Relaxed structures from a DFT study of Ir(CH2CHCH2)3 adsorbed on Ir(111) precovered with 7.4 O per nm²

They can include metastable forms and reference structures, such as a clean host or a free molecule. Learned potentials proposed many of the starting structures, and made any amorphous part.

A slab (C9H15Ir151O12), relaxed in rev-vdW-DF2 with the first 100 atoms held:
187
Lattice="13.643 0 0 -6.8215 11.8152 0 0 0 32.5" pbc="T T F"
Ir 1.364 0.788 6
Ir 4.093 0.788 6
Ir 6.821 0.788 6
Ir 9.55 0.788 6
Ir 12.279 0.788 6
Ir 0 3.151 6
Ir 2.729 3.151 6
Ir 5.457 3.151 6
Ir 8.186 3.151 6
Ir 10.914 3.151 6
Ir -1.364 5.514 6
Ir 1.364 5.514 6
Ir 4.093 5.514 6
Ir 6.822 5.514 6
Ir 9.55 5.514 6
Ir -2.729 7.877 6
Ir 0 7.877 6
Ir 2.729 7.877 6
Ir 5.457 7.877 6
Ir 8.186 7.877 6
Ir -4.093 10.24 6
Ir -1.364 10.24 6
Ir 1.364 10.24 6
Ir 4.093 10.24 6
Ir 6.822 10.24 6
Ir 0 0 8.228
Ir 2.729 0 8.228
Ir 5.457 0 8.228
Ir 8.186 0 8.228
Ir 10.914 0 8.228
Ir -1.364 2.363 8.228
Ir 1.364 2.363 8.228
Ir 4.093 2.363 8.228
Ir 6.822 2.363 8.228
Ir 9.55 2.363 8.228
Ir -2.729 4.726 8.228
Ir 0 4.726 8.228
Ir 2.729 4.726 8.228
Ir 5.457 4.726 8.228
Ir 8.186 4.726 8.228
Ir -4.093 7.089 8.228
Ir -1.364 7.089 8.228
Ir 1.364 7.089 8.228
Ir 4.093 7.089 8.228
Ir 6.821 7.089 8.228
Ir -5.457 9.452 8.228
Ir -2.729 9.452 8.228
Ir 0 9.452 8.228
Ir 2.729 9.452 8.228
Ir 5.457 9.452 8.228
Ir 0 1.575 10.456
Ir 2.729 1.575 10.456
Ir 5.457 1.575 10.456
Ir 8.186 1.575 10.456
Ir 10.914 1.575 10.456
Ir -1.364 3.938 10.456
Ir 1.364 3.938 10.456
Ir 4.093 3.938 10.456
Ir 6.822 3.938 10.456
Ir 9.55 3.938 10.456
Ir -2.729 6.301 10.456
Ir 0 6.301 10.456
Ir 2.729 6.301 10.456
Ir 5.457 6.301 10.456
Ir 8.186 6.301 10.456
Ir -4.093 8.665 10.456
Ir -1.364 8.665 10.456
Ir 1.364 8.665 10.456
Ir 4.093 8.665 10.456
Ir 6.821 8.665 10.456
Ir -5.457 11.027 10.456
Ir -2.729 11.027 10.456
Ir 0 11.027 10.456
Ir 2.729 11.027 10.456
Ir 5.457 11.027 10.456
Ir 1.364 0.788 12.684
Ir 4.093 0.788 12.684
Ir 6.821 0.788 12.684
Ir 9.55 0.788 12.684
Ir 12.279 0.788 12.684
Ir 0 3.151 12.684
Ir 2.729 3.151 12.684
Ir 5.457 3.151 12.684
Ir 8.186 3.151 12.684
Ir 10.914 3.151 12.684
Ir -1.364 5.514 12.684
Ir 1.364 5.514 12.684
Ir 4.093 5.514 12.684
Ir 6.822 5.514 12.684
Ir 9.55 5.514 12.684
Ir -2.729 7.877 12.684
Ir 0 7.877 12.684
Ir 2.729 7.877 12.684
Ir 5.457 7.877 12.684
Ir 8.186 7.877 12.684
Ir -4.093 10.24 12.684
Ir -1.364 10.24 12.684
Ir 1.364 10.24 12.684
Ir 4.093 10.24 12.684
Ir 6.822 10.24 12.684
Ir 2.738 0.01 14.922
Ir 5.449 0.003 14.861
Ir 10.909 0.001 14.862
Ir 1.349 2.347 14.892
Ir 4.088 2.348 14.913
Ir 9.55 2.348 14.917
Ir -1.355 2.373 14.915
Ir 6.82 2.385 14.905
Ir 0.019 4.723 14.883
Ir 2.731 4.736 14.877
Ir 5.451 4.729 14.933
Ir 8.185 4.744 14.896
Ir 10.903 4.728 14.908
Ir -1.359 7.106 14.887
Ir 1.359 7.085 14.931
Ir 4.102 7.096 14.939
Ir 6.821 7.09 14.869
Ir 9.548 7.07 14.927
Ir -2.755 9.446 14.903
Ir 2.726 9.435 14.905
Ir -5.46 9.456 14.934
Ir -0.005 9.462 14.927
Ir 5.472 9.462 14.92
Ir 1.355 11.809 14.929
Ir 6.806 11.801 14.899
Ir 5.446 1.589 17.128
Ir 10.921 1.587 17.099
Ir -1.33 3.937 17.086
Ir 1.375 3.928 17.099
Ir 4.094 3.923 17.093
Ir 9.596 3.93 17.11
Ir 0.021 6.263 17.087
Ir 2.704 6.297 17.126
Ir -1.32 8.658 17.144
Ir 4.04 8.675 17.107
Ir -5.439 11.014 17.119
Ir -2.734 11.04 17.127
Ir 2.699 11.015 17.109
Ir 2.816 1.546 17.2
Ir 8.28 1.522 17.178
Ir -0.017 1.636 17.183
Ir 6.783 3.92 17.168
Ir -2.75 6.202 17.188
Ir 5.4 6.24 17.194
Ir 8.217 6.275 17.211
Ir 1.336 8.624 17.158
Ir -4.121 8.715 17.164
Ir 6.848 8.736 17.209
Ir 0.039 11.002 17.183
Ir 5.474 11.023 17.207
O 1.377 0.745 18.433
O 6.798 0.814 18.43
O 8.253 3.149 18.417
O -2.713 7.856 18.386
O 5.418 7.872 18.405
O -1.391 10.269 18.45
O 12.213 0.846 18.47
O 2.738 3.22 18.463
O -1.276 5.459 18.482
O 6.787 5.479 18.483
O 8.197 7.911 18.49
O 3.986 10.259 18.46
C 1.271 8.469 19.339
C 2.547 6.243 19.442
H 1.66 5.609 19.485
H 3.496 5.726 19.616
H 0.299 8.021 19.572
C 2.44 7.665 19.706
H 3.387 8.212 19.674
H 1.326 9.501 19.708
H -0.027 6.166 20.774
H 5.269 6.835 21.029
H 1.429 4.32 21.723
C 0.442 6.268 21.756
Ir 2.506 6.871 21.792
C 4.636 7.255 21.815
H 4.691 8.347 21.91
H 0.102 8.398 21.948
C 1.262 5.225 22.314
C 0.506 7.508 22.434
C 4.264 6.476 22.945
H 4.555 5.426 23.031
H 1.281 5.076 23.398
H 0.546 7.543 23.524
C 3.253 7.041 23.791
H 3.285 8.111 24.023
H 2.821 6.42 24.579

A slab (C9H15Ir151O12), relaxed in rev-vdW-DF2 with the first 100 atoms held:
187
Lattice="13.643 0 0 -6.8215 11.8152 0 0 0 32.5" pbc="T T F"
Ir 1.364 0.788 6
Ir 4.093 0.788 6
Ir 6.821 0.788 6
Ir 9.55 0.788 6
Ir 12.279 0.788 6
Ir 0 3.151 6
Ir 2.729 3.151 6
Ir 5.457 3.151 6
Ir 8.186 3.151 6
Ir 10.914 3.151 6
Ir -1.364 5.514 6
Ir 1.364 5.514 6
Ir 4.093 5.514 6
Ir 6.822 5.514 6
Ir 9.55 5.514 6
Ir -2.729 7.877 6
Ir 0 7.877 6
Ir 2.729 7.877 6
Ir 5.457 7.877 6
Ir 8.186 7.877 6
Ir -4.093 10.24 6
Ir -1.364 10.24 6
Ir 1.364 10.24 6
Ir 4.093 10.24 6
Ir 6.822 10.24 6
Ir 0 0 8.228
Ir 2.729 0 8.228
Ir 5.457 0 8.228
Ir 8.186 0 8.228
Ir 10.914 0 8.228
Ir -1.364 2.363 8.228
Ir 1.364 2.363 8.228
Ir 4.093 2.363 8.228
Ir 6.822 2.363 8.228
Ir 9.55 2.363 8.228
Ir -2.729 4.726 8.228
Ir 0 4.726 8.228
Ir 2.729 4.726 8.228
Ir 5.457 4.726 8.228
Ir 8.186 4.726 8.228
Ir -4.093 7.089 8.228
Ir -1.364 7.089 8.228
Ir 1.364 7.089 8.228
Ir 4.093 7.089 8.228
Ir 6.821 7.089 8.228
Ir -5.457 9.452 8.228
Ir -2.729 9.452 8.228
Ir 0 9.452 8.228
Ir 2.729 9.452 8.228
Ir 5.457 9.452 8.228
Ir 0 1.575 10.456
Ir 2.729 1.575 10.456
Ir 5.457 1.575 10.456
Ir 8.186 1.575 10.456
Ir 10.914 1.575 10.456
Ir -1.364 3.938 10.456
Ir 1.364 3.938 10.456
Ir 4.093 3.938 10.456
Ir 6.822 3.938 10.456
Ir 9.55 3.938 10.456
Ir -2.729 6.301 10.456
Ir 0 6.301 10.456
Ir 2.729 6.301 10.456
Ir 5.457 6.301 10.456
Ir 8.186 6.301 10.456
Ir -4.093 8.665 10.456
Ir -1.364 8.665 10.456
Ir 1.364 8.665 10.456
Ir 4.093 8.665 10.456
Ir 6.821 8.665 10.456
Ir -5.457 11.027 10.456
Ir -2.729 11.027 10.456
Ir 0 11.027 10.456
Ir 2.729 11.027 10.456
Ir 5.457 11.027 10.456
Ir 1.364 0.788 12.684
Ir 4.093 0.788 12.684
Ir 6.821 0.788 12.684
Ir 9.55 0.788 12.684
Ir 12.279 0.788 12.684
Ir 0 3.151 12.684
Ir 2.729 3.151 12.684
Ir 5.457 3.151 12.684
Ir 8.186 3.151 12.684
Ir 10.914 3.151 12.684
Ir -1.364 5.514 12.684
Ir 1.364 5.514 12.684
Ir 4.093 5.514 12.684
Ir 6.822 5.514 12.684
Ir 9.55 5.514 12.684
Ir -2.729 7.877 12.684
Ir 0 7.877 12.684
Ir 2.729 7.877 12.684
Ir 5.457 7.877 12.684
Ir 8.186 7.877 12.684
Ir -4.093 10.24 12.684
Ir -1.364 10.24 12.684
Ir 1.364 10.24 12.684
Ir 4.093 10.24 12.684
Ir 6.822 10.24 12.684
Ir 2.744 -0.001 14.891
Ir 5.463 0.003 14.868
Ir 8.186 0.004 14.938
Ir 10.914 0.003 14.862
Ir 13.631 0.002 14.911
Ir 1.378 2.372 14.918
Ir 4.081 2.37 14.924
Ir 6.823 2.367 14.936
Ir 9.552 2.369 14.87
Ir 12.278 2.35 14.92
Ir -2.728 4.725 14.917
Ir -0.007 4.725 14.866
Ir 2.725 4.733 14.947
Ir 5.452 4.711 14.914
Ir 8.188 4.742 14.895
Ir -1.361 7.098 14.918
Ir 1.359 7.089 14.861
Ir 4.085 7.082 14.932
Ir 6.817 7.091 14.862
Ir 9.537 7.082 14.901
Ir 0.002 9.439 14.914
Ir 5.458 9.434 14.918
Ir -5.447 9.469 14.914
Ir -2.738 9.456 14.925
Ir 2.727 9.471 14.895
Ir 5.476 1.58 17.101
Ir 10.917 1.57 17.127
Ir -1.446 3.933 17.131
Ir 6.781 3.916 17.142
Ir 9.603 3.984 17.145
Ir -2.704 6.21 17.133
Ir -0.021 6.306 17.123
Ir 5.435 6.302 17.106
Ir 1.361 8.666 17.121
Ir 6.827 8.678 17.1
Ir -5.462 11.021 17.099
Ir 0.031 11.007 17.112
Ir 5.474 11.012 17.097
Ir -0.09 1.506 17.174
Ir 8.121 1.528 17.205
Ir 2.729 1.608 17.172
Ir 1.376 3.921 17.181
Ir 4.077 3.933 17.191
Ir 2.763 6.289 17.171
Ir 8.204 6.3 17.195
Ir -1.269 8.617 17.168
Ir 4.182 8.619 17.189
Ir -4.125 8.734 17.182
Ir -2.742 10.994 17.204
Ir 2.693 11.011 17.193
O -0.091 3.156 18.418
O 8.243 3.184 18.417
O 1.3 5.549 18.43
O 6.744 5.513 18.446
O -2.719 7.794 18.39
O 2.705 7.906 18.447
O 4.157 10.247 18.436
O 1.334 0.725 18.452
O 4.156 0.82 18.454
O 9.584 0.821 18.454
O 8.122 7.937 18.477
O -1.275 10.236 18.458
C 4.251 3.766 19.356
H 4.578 2.73 19.484
H 5.132 4.489 19.461
H 3.152 6.248 20.033
H 5.87 7.287 20.184
C 3.194 4.099 20.326
H 2.595 3.278 20.729
H 7.104 3.391 20.711
C 2.935 5.424 20.713
C 5.96 6.807 21.16
H 4.906 2.026 21.378
H 2.145 5.613 21.442
Ir 4.919 4.771 21.497
H 6.977 6.591 21.485
C 6.958 3.881 21.678
H 4 7.443 21.8
H 7.791 4.508 22.003
C 4.9 6.887 22.068
C 4.88 2.709 22.233
C 6.083 3.358 22.652
H 4.143 2.45 22.995
C 4.896 6.011 23.22
H 6.211 3.637 23.701
H 5.83 5.894 23.78
H 4 5.997 23.845

A slab (C9H15Ir151O12), relaxed in rev-vdW-DF2 with the first 100 atoms held:
187
Lattice="13.643 0 0 -6.8215 11.8152 0 0 0 32.5" pbc="T T F"
Ir 1.364 0.788 6
Ir 4.093 0.788 6
Ir 6.821 0.788 6
Ir 9.55 0.788 6
Ir 12.279 0.788 6
Ir 0 3.151 6
Ir 2.729 3.151 6
Ir 5.457 3.151 6
Ir 8.186 3.151 6
Ir 10.914 3.151 6
Ir -1.364 5.514 6
Ir 1.364 5.514 6
Ir 4.093 5.514 6
Ir 6.822 5.514 6
Ir 9.55 5.514 6
Ir -2.729 7.877 6
Ir 0 7.877 6
Ir 2.729 7.877 6
Ir 5.457 7.877 6
Ir 8.186 7.877 6
Ir -4.093 10.24 6
Ir -1.364 10.24 6
Ir 1.364 10.24 6
Ir 4.093 10.24 6
Ir 6.822 10.24 6
Ir 0 0 8.228
Ir 2.729 0 8.228
Ir 5.457 0 8.228
Ir 8.186 0 8.228
Ir 10.914 0 8.228
Ir -1.364 2.363 8.228
Ir 1.364 2.363 8.228
Ir 4.093 2.363 8.228
Ir 6.822 2.363 8.228
Ir 9.55 2.363 8.228
Ir -2.729 4.726 8.228
Ir 0 4.726 8.228
Ir 2.729 4.726 8.228
Ir 5.457 4.726 8.228
Ir 8.186 4.726 8.228
Ir -4.093 7.089 8.228
Ir -1.364 7.089 8.228
Ir 1.364 7.089 8.228
Ir 4.093 7.089 8.228
Ir 6.821 7.089 8.228
Ir -5.457 9.452 8.228
Ir -2.729 9.452 8.228
Ir 0 9.452 8.228
Ir 2.729 9.452 8.228
Ir 5.457 9.452 8.228
Ir 0 1.575 10.456
Ir 2.729 1.575 10.456
Ir 5.457 1.575 10.456
Ir 8.186 1.575 10.456
Ir 10.914 1.575 10.456
Ir -1.364 3.938 10.456
Ir 1.364 3.938 10.456
Ir 4.093 3.938 10.456
Ir 6.822 3.938 10.456
Ir 9.55 3.938 10.456
Ir -2.729 6.301 10.456
Ir 0 6.301 10.456
Ir 2.729 6.301 10.456
Ir 5.457 6.301 10.456
Ir 8.186 6.301 10.456
Ir -4.093 8.665 10.456
Ir -1.364 8.665 10.456
Ir 1.364 8.665 10.456
Ir 4.093 8.665 10.456
Ir 6.821 8.665 10.456
Ir -5.457 11.027 10.456
Ir -2.729 11.027 10.456
Ir 0 11.027 10.456
Ir 2.729 11.027 10.456
Ir 5.457 11.027 10.456
Ir 1.364 0.788 12.684
Ir 4.093 0.788 12.684
Ir 6.821 0.788 12.684
Ir 9.55 0.788 12.684
Ir 12.279 0.788 12.684
Ir 0 3.151 12.684
Ir 2.729 3.151 12.684
Ir 5.457 3.151 12.684
Ir 8.186 3.151 12.684
Ir 10.914 3.151 12.684
Ir -1.364 5.514 12.684
Ir 1.364 5.514 12.684
Ir 4.093 5.514 12.684
Ir 6.822 5.514 12.684
Ir 9.55 5.514 12.684
Ir -2.729 7.877 12.684
Ir 0 7.877 12.684
Ir 2.729 7.877 12.684
Ir 5.457 7.877 12.684
Ir 8.186 7.877 12.684
Ir -4.093 10.24 12.684
Ir -1.364 10.24 12.684
Ir 1.364 10.24 12.684
Ir 4.093 10.24 12.684
Ir 6.822 10.24 12.684
Ir 5.447 -0.001 14.865
Ir 13.627 0.006 14.928
Ir 4.095 2.344 14.914
Ir 9.542 2.349 14.896
Ir -1.355 2.377 14.921
Ir 1.365 2.358 14.861
Ir 6.819 2.381 14.894
Ir -2.72 4.726 14.933
Ir 0.017 4.725 14.886
Ir 2.718 4.727 14.908
Ir 5.449 4.732 14.929
Ir 8.188 4.731 14.863
Ir -1.363 7.112 14.884
Ir 1.358 7.088 14.934
Ir 4.094 7.094 14.935
Ir 6.825 7.106 14.895
Ir 9.545 7.069 14.92
Ir 2.722 9.434 14.905
Ir -5.457 9.457 14.931
Ir -2.74 9.456 14.864
Ir -0.009 9.461 14.936
Ir 5.454 9.454 14.858
Ir 1.359 11.808 14.933
Ir 4.101 11.81 14.896
Ir 2.72 0.003 14.95
Ir 5.466 1.579 17.121
Ir 10.918 1.568 17.061
Ir 4.114 3.925 17.085
Ir 9.581 3.923 17.113
Ir -0.001 6.305 17.09
Ir 2.694 6.291 17.126
Ir 8.19 6.295 17.119
Ir -4.126 8.64 17.111
Ir 4.038 8.673 17.147
Ir -2.747 11.029 17.14
Ir 2.713 11.021 17.089
Ir 8.248 1.533 17.171
Ir -0.051 1.571 17.186
Ir 2.846 1.551 17.211
Ir -1.414 3.917 17.18
Ir 6.785 3.935 17.185
Ir 1.386 3.953 17.172
Ir -2.812 6.248 17.189
Ir 5.406 6.243 17.17
Ir 1.331 8.628 17.159
Ir -1.359 8.652 17.166
Ir 6.865 8.651 17.188
Ir -5.39 10.96 17.172
Ir 0.046 11.007 17.189
Ir 5.419 11.082 17.204
O 1.39 0.765 18.401
O 8.244 3.156 18.423
O -1.329 5.55 18.449
O 5.435 7.843 18.412
O -2.794 7.873 18.439
O -1.399 10.266 18.444
O 6.797 0.808 18.45
O -0.027 3.171 18.463
O 2.826 3.184 18.477
O 6.856 5.538 18.467
O 6.838 10.248 18.456
O 3.988 10.276 18.478
C 1.272 8.479 19.34
C 2.514 6.229 19.437
H 1.619 5.607 19.466
H 3.455 5.7 19.617
H 0.289 8.053 19.571
C 2.423 7.651 19.708
H 3.379 8.183 19.701
H 1.349 9.51 19.711
H -0.103 6.169 20.687
H 5.194 6.766 21.095
H 1.306 4.277 21.606
C 0.345 6.235 21.681
Ir 2.416 6.815 21.785
C 4.546 7.173 21.875
H 0.023 8.362 21.931
H 4.614 8.261 22.004
C 1.139 5.165 22.223
C 0.407 7.453 22.398
H 4.412 5.311 23.038
C 4.135 6.367 22.973
H 1.134 4.983 23.302
H 0.421 7.455 23.49
C 3.109 6.923 23.806
H 3.149 7.985 24.071
H 2.647 6.286 24.566

A slab (C9H15Ir151O12), relaxed in rev-vdW-DF2 with the first 100 atoms held:
187
Lattice="13.643 0 0 -6.8215 11.8152 0 0 0 32.5" pbc="T T F"
Ir 1.364 0.788 6
Ir 4.093 0.788 6
Ir 6.821 0.788 6
Ir 9.55 0.788 6
Ir 12.279 0.788 6
Ir 0 3.151 6
Ir 2.729 3.151 6
Ir 5.457 3.151 6
Ir 8.186 3.151 6
Ir 10.914 3.151 6
Ir -1.364 5.514 6
Ir 1.364 5.514 6
Ir 4.093 5.514 6
Ir 6.822 5.514 6
Ir 9.55 5.514 6
Ir -2.729 7.877 6
Ir 0 7.877 6
Ir 2.729 7.877 6
Ir 5.457 7.877 6
Ir 8.186 7.877 6
Ir -4.093 10.24 6
Ir -1.364 10.24 6
Ir 1.364 10.24 6
Ir 4.093 10.24 6
Ir 6.822 10.24 6
Ir 0 0 8.228
Ir 2.729 0 8.228
Ir 5.457 0 8.228
Ir 8.186 0 8.228
Ir 10.914 0 8.228
Ir -1.364 2.363 8.228
Ir 1.364 2.363 8.228
Ir 4.093 2.363 8.228
Ir 6.822 2.363 8.228
Ir 9.55 2.363 8.228
Ir -2.729 4.726 8.228
Ir 0 4.726 8.228
Ir 2.729 4.726 8.228
Ir 5.457 4.726 8.228
Ir 8.186 4.726 8.228
Ir -4.093 7.089 8.228
Ir -1.364 7.089 8.228
Ir 1.364 7.089 8.228
Ir 4.093 7.089 8.228
Ir 6.821 7.089 8.228
Ir -5.457 9.452 8.228
Ir -2.729 9.452 8.228
Ir 0 9.452 8.228
Ir 2.729 9.452 8.228
Ir 5.457 9.452 8.228
Ir 0 1.575 10.456
Ir 2.729 1.575 10.456
Ir 5.457 1.575 10.456
Ir 8.186 1.575 10.456
Ir 10.914 1.575 10.456
Ir -1.364 3.938 10.456
Ir 1.364 3.938 10.456
Ir 4.093 3.938 10.456
Ir 6.822 3.938 10.456
Ir 9.55 3.938 10.456
Ir -2.729 6.301 10.456
Ir 0 6.301 10.456
Ir 2.729 6.301 10.456
Ir 5.457 6.301 10.456
Ir 8.186 6.301 10.456
Ir -4.093 8.665 10.456
Ir -1.364 8.665 10.456
Ir 1.364 8.665 10.456
Ir 4.093 8.665 10.456
Ir 6.821 8.665 10.456
Ir -5.457 11.027 10.456
Ir -2.729 11.027 10.456
Ir 0 11.027 10.456
Ir 2.729 11.027 10.456
Ir 5.457 11.027 10.456
Ir 1.364 0.788 12.684
Ir 4.093 0.788 12.684
Ir 6.821 0.788 12.684
Ir 9.55 0.788 12.684
Ir 12.279 0.788 12.684
Ir 0 3.151 12.684
Ir 2.729 3.151 12.684
Ir 5.457 3.151 12.684
Ir 8.186 3.151 12.684
Ir 10.914 3.151 12.684
Ir -1.364 5.514 12.684
Ir 1.364 5.514 12.684
Ir 4.093 5.514 12.684
Ir 6.822 5.514 12.684
Ir 9.55 5.514 12.684
Ir -2.729 7.877 12.684
Ir 0 7.877 12.684
Ir 2.729 7.877 12.684
Ir 5.457 7.877 12.684
Ir 8.186 7.877 12.684
Ir -4.093 10.24 12.684
Ir -1.364 10.24 12.684
Ir 1.364 10.24 12.684
Ir 4.093 10.24 12.684
Ir 6.822 10.24 12.684
Ir 2.739 0.01 14.922
Ir 5.449 0.003 14.861
Ir 10.909 0.001 14.862
Ir 1.35 2.347 14.892
Ir 4.088 2.348 14.913
Ir 9.55 2.348 14.917
Ir -1.355 2.373 14.915
Ir 6.82 2.385 14.905
Ir 0.019 4.723 14.883
Ir 2.732 4.737 14.878
Ir 5.451 4.729 14.932
Ir 8.185 4.744 14.896
Ir 10.903 4.728 14.908
Ir -1.359 7.106 14.887
Ir 1.359 7.085 14.932
Ir 4.102 7.096 14.938
Ir 6.821 7.09 14.869
Ir 9.548 7.07 14.927
Ir -2.755 9.445 14.903
Ir 2.726 9.434 14.905
Ir -5.46 9.456 14.933
Ir -0.005 9.462 14.927
Ir 5.472 9.462 14.92
Ir 1.355 11.809 14.929
Ir 6.806 11.801 14.899
Ir 5.447 1.588 17.128
Ir 10.921 1.588 17.099
Ir -1.33 3.937 17.086
Ir 1.375 3.928 17.099
Ir 4.095 3.922 17.093
Ir 9.596 3.93 17.11
Ir 0.02 6.264 17.088
Ir 2.703 6.295 17.128
Ir -1.319 8.658 17.146
Ir 4.041 8.677 17.103
Ir -5.438 11.014 17.118
Ir -2.733 11.04 17.127
Ir 2.699 11.015 17.109
Ir 2.816 1.545 17.2
Ir 8.28 1.522 17.178
Ir -0.017 1.636 17.183
Ir 6.783 3.92 17.169
Ir -2.75 6.201 17.188
Ir 5.4 6.238 17.193
Ir 8.216 6.275 17.211
Ir 1.337 8.624 17.16
Ir -4.121 8.715 17.164
Ir 6.851 8.736 17.207
Ir 0.039 11.001 17.183
Ir 5.475 11.024 17.207
O 1.377 0.744 18.433
O 6.798 0.814 18.43
O 8.253 3.149 18.417
O -2.713 7.856 18.385
O 5.421 7.872 18.401
O 12.214 0.846 18.47
O 2.739 3.219 18.463
O -1.277 5.459 18.482
O 6.787 5.479 18.484
O 8.197 7.912 18.49
O -1.391 10.269 18.45
O 3.987 10.26 18.459
C 1.29 8.473 19.341
C 2.529 6.233 19.44
H 1.626 5.625 19.508
H 3.467 5.69 19.6
H 0.317 8.034 19.591
H 3.41 8.193 19.628
C 2.457 7.659 19.688
H 1.36 9.506 19.707
H 0.046 6.249 20.921
H 5.367 6.756 20.862
C 4.789 7.213 21.67
H 4.876 8.305 21.732
H 1.49 4.378 21.835
Ir 2.646 6.893 21.779
C 0.569 6.357 21.873
H 0.309 8.502 22.027
C 1.386 5.301 22.412
C 0.71 7.611 22.515
C 4.459 6.472 22.838
H 4.725 5.416 22.93
H 1.46 5.177 23.497
H 0.809 7.672 23.6
C 3.513 7.083 23.725
H 3.586 8.157 23.93
H 3.112 6.491 24.552

A slab (C9H15Ir151O12), relaxed in rev-vdW-DF2 with the first 100 atoms held:
187
Lattice="13.643 0 0 -6.8215 11.8152 0 0 0 32.5" pbc="T T F"
Ir 1.364 0.788 6
Ir 4.093 0.788 6
Ir 6.821 0.788 6
Ir 9.55 0.788 6
Ir 12.279 0.788 6
Ir 0 3.151 6
Ir 2.729 3.151 6
Ir 5.457 3.151 6
Ir 8.186 3.151 6
Ir 10.914 3.151 6
Ir -1.364 5.514 6
Ir 1.364 5.514 6
Ir 4.093 5.514 6
Ir 6.822 5.514 6
Ir 9.55 5.514 6
Ir -2.729 7.877 6
Ir 0 7.877 6
Ir 2.729 7.877 6
Ir 5.457 7.877 6
Ir 8.186 7.877 6
Ir -4.093 10.24 6
Ir -1.364 10.24 6
Ir 1.364 10.24 6
Ir 4.093 10.24 6
Ir 6.822 10.24 6
Ir 0 0 8.228
Ir 2.729 0 8.228
Ir 5.457 0 8.228
Ir 8.186 0 8.228
Ir 10.914 0 8.228
Ir -1.364 2.363 8.228
Ir 1.364 2.363 8.228
Ir 4.093 2.363 8.228
Ir 6.822 2.363 8.228
Ir 9.55 2.363 8.228
Ir -2.729 4.726 8.228
Ir 0 4.726 8.228
Ir 2.729 4.726 8.228
Ir 5.457 4.726 8.228
Ir 8.186 4.726 8.228
Ir -4.093 7.089 8.228
Ir -1.364 7.089 8.228
Ir 1.364 7.089 8.228
Ir 4.093 7.089 8.228
Ir 6.821 7.089 8.228
Ir -5.457 9.452 8.228
Ir -2.729 9.452 8.228
Ir 0 9.452 8.228
Ir 2.729 9.452 8.228
Ir 5.457 9.452 8.228
Ir 0 1.575 10.456
Ir 2.729 1.575 10.456
Ir 5.457 1.575 10.456
Ir 8.186 1.575 10.456
Ir 10.914 1.575 10.456
Ir -1.364 3.938 10.456
Ir 1.364 3.938 10.456
Ir 4.093 3.938 10.456
Ir 6.822 3.938 10.456
Ir 9.55 3.938 10.456
Ir -2.729 6.301 10.456
Ir 0 6.301 10.456
Ir 2.729 6.301 10.456
Ir 5.457 6.301 10.456
Ir 8.186 6.301 10.456
Ir -4.093 8.665 10.456
Ir -1.364 8.665 10.456
Ir 1.364 8.665 10.456
Ir 4.093 8.665 10.456
Ir 6.821 8.665 10.456
Ir -5.457 11.027 10.456
Ir -2.729 11.027 10.456
Ir 0 11.027 10.456
Ir 2.729 11.027 10.456
Ir 5.457 11.027 10.456
Ir 1.364 0.788 12.684
Ir 4.093 0.788 12.684
Ir 6.821 0.788 12.684
Ir 9.55 0.788 12.684
Ir 12.279 0.788 12.684
Ir 0 3.151 12.684
Ir 2.729 3.151 12.684
Ir 5.457 3.151 12.684
Ir 8.186 3.151 12.684
Ir 10.914 3.151 12.684
Ir -1.364 5.514 12.684
Ir 1.364 5.514 12.684
Ir 4.093 5.514 12.684
Ir 6.822 5.514 12.684
Ir 9.55 5.514 12.684
Ir -2.729 7.877 12.684
Ir 0 7.877 12.684
Ir 2.729 7.877 12.684
Ir 5.457 7.877 12.684
Ir 8.186 7.877 12.684
Ir -4.093 10.24 12.684
Ir -1.364 10.24 12.684
Ir 1.364 10.24 12.684
Ir 4.093 10.24 12.684
Ir 6.822 10.24 12.684
Ir 5.464 0.002 14.872
Ir 8.185 0.004 14.939
Ir 10.913 0.002 14.862
Ir 13.631 0.002 14.91
Ir 12.277 2.35 14.921
Ir 1.373 2.371 14.918
Ir 4.082 2.354 14.902
Ir 6.827 2.366 14.941
Ir 9.553 2.369 14.873
Ir -2.728 4.727 14.92
Ir -0.01 4.726 14.867
Ir 2.715 4.739 14.922
Ir 5.462 4.717 14.897
Ir 8.19 4.74 14.901
Ir -1.362 7.098 14.923
Ir 1.359 7.093 14.862
Ir 4.081 7.088 14.933
Ir 6.818 7.092 14.863
Ir 9.539 7.082 14.901
Ir 0 9.44 14.916
Ir 5.46 9.434 14.918
Ir -5.446 9.467 14.916
Ir -2.736 9.453 14.924
Ir 2.727 9.472 14.897
Ir -4.079 11.811 14.892
Ir 5.465 1.597 17.122
Ir 10.917 1.571 17.126
Ir -1.444 3.94 17.13
Ir 4.078 3.932 17.064
Ir -2.707 6.214 17.136
Ir -0.007 6.299 17.125
Ir 5.43 6.291 17.114
Ir 1.362 8.664 17.126
Ir 6.826 8.677 17.102
Ir -5.458 11.022 17.1
Ir 0.032 11.008 17.115
Ir 5.475 11.011 17.099
Ir -0.086 1.501 17.17
Ir 8.113 1.528 17.206
Ir 2.737 1.619 17.18
Ir 1.4 3.93 17.183
Ir 6.751 3.919 17.169
Ir 9.606 3.985 17.15
Ir 2.774 6.271 17.194
Ir 8.192 6.297 17.193
Ir -1.268 8.616 17.171
Ir 4.187 8.616 17.189
Ir -4.122 8.736 17.184
Ir -2.739 11 17.206
Ir 2.692 11.011 17.193
O 1.336 0.726 18.448
O -0.073 3.159 18.404
O 8.242 3.186 18.41
O -2.721 7.798 18.4
O 2.707 7.901 18.434
O 4.156 10.248 18.433
O 4.154 0.83 18.456
O 9.576 0.819 18.455
O 1.329 5.539 18.452
O 6.724 5.518 18.455
O 8.125 7.936 18.473
O -1.273 10.237 18.459
H 11.47 2.401 19.705
H -0.89 6.295 19.74
H 8.778 5.476 19.839
H -0.001 4.117 20.587
H 9.21 2.736 20.706
C 11.383 2.58 20.778
C -0.957 6.066 20.805
H -3.39 7.262 20.763
C 9.037 5.459 20.896
C 10.095 2.747 21.346
C -0.431 4.84 21.285
H 12.2 2.182 21.385
C 9.856 6.488 21.424
Ir -2.583 4.686 21.48
H 8.322 4.947 21.544
H -1 6.934 21.466
C -0.706 4.484 22.637
C 10.019 3.165 22.706
C -3.308 6.339 22.758
H -0.427 3.487 22.984
H 9.044 3.429 23.119
H -2.57 7.05 23.134
H 10.743 2.791 23.431
H -0.725 5.254 23.41
H 9.692 5.895 23.52
